First-principles data

compound  symmetry  case  theory  Zr-N bond length (most elongated bond of this type) under a shear strain of 0% [Å]  Zr-N bond length (most elongated bond of this type) under a shear strain of 1.4% [Å]  Zr-N bond length (most elongated bond of this type) under a shear strain of 3.5% [Å]  Zr-N bond length (most elongated bond of this type) under a shear strain of 7% [Å]  Zr-N bond length (most elongated bond of this type) under a shear strain of 10.5% [Å]
ZrN (zirconium nitride)  Fm-3m, cubic  [1-10] shear on (110) at fixed hydrostatic p = 8 GPa, other σ_ij relaxed, σ and ε taken with respect to the unsheared state at p  DFT-r2SCAN  2.271  2.288  2.314  2.361  2.414